DFT results

With PBE+D3(BJ), we obtain for SnO (tin oxide) (Cmc2₁) (at 6 GPa) a longest distance from O to its first shell of neighbours of 2.398 Å and a change in volume of -11.76 %.